Calculated properties

1. Ir(111) with adsorbed OH and no other surface species or termination layer, non-dissociative adsorption, θ = 0.98 nm⁻²: RPBE shortest adsorbate–surface O–Ir distance 2.18 angstrom